Computed values

a slab model of the orthorhombic Pca21 Hf0.5Zr0.5O2 (101) surface (free-standing, 8 cation layers) (P along c, Hf and Zr ordered on alternate planes, F⁻ adsorption on the positive side and F-for-O substitution on the negative side, 2 of each per 37 Å²) was studied in HSE06 on r2SCAN+rVV10 geometries (remark: not checked against measurements; includes the effect of the field from its faces' net charge; it may have no barrier to the lower form; only metastable), where its surface excess energy per unit area, averaged over the top and bottom surfaces and referenced to the crystal and free HF and H2O at 0 K equals 0.725 J/m^2, its E_rel w.r.t. bulk monoclinic P21/c, HF(g) and H2O(g) at 0 K equals 274.7 meV per cation and its energy change relative to the clean slab per surface charge pair added, with HF uptake and H2O release (negative if favourable) equals -2.459 eV. Within r2SCAN meta-GGA, N-doped amorphous In-Ga-O (one N_O, In:Ga = 1:5) (charge -1, as a nitride ion, with N bonded to Ga at 1.80 Å, Ga at 1.88 Å, Ga at 1.89 Å) (remark: a learned potential made the glass) is found to have a highest harmonic frequency from a partial Hessian of the defect atoms only of 890 cm^-1 and a Bader charge of that N of -1.63 e. Within r2SCAN meta-GGA, Cl substituting for Rh at the Σ3 (111)[1-10] symmetric tilt grain boundary in CsCl-type RhAl (most stable site, one solute atom per 0.61 nm²) is found to have a shortest Cl-Al distance from the solute of 2.52 Å, a shortest Cl-Rh distance from the solute of 2.82 Å and a volume of the Voronoi polyhedron around the Cl solute of 16.3 Å³. Within RPBE + defect scattering theory, a Ge atom occupying a Si lattice site (GeSi) in CoSi2 (cobalt disilicide) (Fm-3m) (remark: not checked against measurements) is found to have a residual resistivity increase per at.% of defects, dilute limit of 0.165 μΩ cm per at.%. H2O adsorbed on a full inhibitor layer of methoxytrimethylsilane (bound by SiMe3(OMe) → SiC4H11O* + ½ H2; 2.5 per nm²) on bare Ru(0001) (1.57 nm² cell, gas at 10 Pa) was studied in transition-state theory on r2SCAN+rVV10 (remark: this method missed its lab check on layers' densities and losses; includes a rearrangement of the surface; some of the layer's molecules broke further as it was packed), where its log10 of the equilibrium fractional coverage by the intact molecule at 250 °C, ignoring reactions equals -8.6. A neutral N atom on Si's site in H:Si(001)-2×1 (cell area 2.36 nm²) was studied in r2SCAN+rVV10 (remark: includes a rearrangement of the surface; its k-points omit Γ, so the gap may be too wide), where its calculated gap of the thin slab with its surface states (with N in the third atomic layer (under a dimer row)) equals 1.08 eV and its calculated gap of the thin slab with its surface states (with N in the fourth atomic layer (between the dimer rows)) equals 0.98 eV. Within LAK on r2SCAN geometries, an O atom (bonded to 3 In and 1 Ga; 3.37 Å from the defect) at an O vacancy holding two H (charge +2; as one H on metal and a hydroxyl; the missing O was bonded to 4 In; nearest metals In at 2.1 Å, In at 2.2 Å, In at 2.3 Å, In at 2.3 Å and In at 3.4 Å) in amorphous In-Ga-Zn oxide (In:Ga:Zn = 10:1:1) (remark: such values missed their lab check; a learned potential made the glass) is found to have a ¹⁷O C_Q of -2.22 MHz. an isolated pair of neutral K and Fe atoms (lowest electronic state found, relative to the separate atoms) was studied in scalar-relativistic r2SCAN (remark: not checked against measurements), where its interaction energy ΔE_int at 0.5 Å equals 951.0 eV, its interaction energy ΔE_int at 0.6 Å equals 529.0 eV, its interaction energy ΔE_int at 0.7 Å equals 287.9 eV, its interaction energy ΔE_int at 0.8 Å equals 166.0 eV, its interaction energy ΔE_int at 0.9 Å equals 102.4 eV and its interaction energy ΔE_int at 1 Å equals 65.92 eV. the short-circuited Ru(0001)/Pca2_1-Hf0.5Zr0.5O2(111)/Ru(0001) heterostructure (6 cation planes thick, ordered alloy, hcp Ru strained to fit the film, abrupt single-domain model, polarization counted from cubic fluorite, with Si in place of all the outermost cations at its top interface, polarized toward the top interface) was studied in r2SCAN+rVV10 (remark: not checked against measurements; the film became distorted at an interface), where its out-of-plane polarization Pz of the film's central structure, evaluated at zero field with cubic fluorite as the reference equals 38.2 μC/cm², its electric displacement D at the film center equals 39.7 μC/cm², its out-of-plane strain εzz in the middle of the film (vs. bulk at the same in-plane lattice constants) equals -0.1 % and its mean out-of-plane polar shift between the cation and anion sublattices in the bulk equals 0.17 Å. Within binary-encounter-Bethe (BEB) theory on Hartree-Fock orbitals with an ωB97M-V threshold, gaseous GeCl3(dmae) (name: trichloro(2-dimethylaminoethoxy)germane) (remark: not checked against measurements) is found to have a total electron-impact ionization cross section at 12 eV of 0.321 Å², a total electron-impact ionization cross section at 15 eV of 2.42 Å², a total electron-impact ionization cross section at 20 eV of 7.65 Å², a total electron-impact ionization cross section at 30 eV of 15.8 Å², a total electron-impact ionization cross section at 50 eV of 22.9 Å² and a total electron-impact ionization cross section at 70 eV of 24.7 Å². the gas-phase dissociation GaH2Me → GaH2 + CH3 was studied in B2GP-PLYP-D3(BJ)//ωB97X-D3(BJ) (remark: not checked against measurements), where its 0 K bond dissociation energy equals 3.18 eV. Within r2SCAN+rVV10, individual Y atom on a free-standing 1H-MoS2 membrane with a defect cut from its upper face by removing one Mo and three S atoms bonded to it (adsorption site on approach from below) is found to have a QB(Y) of 1.76 e, a μ_Y (Hirshfeld) of 0.02 μ_B, a total spin moment M_tot of 1 μ_B, a closest Y–S distance of 2.52 Å and a closest Y–Mo distance of 2.99 Å.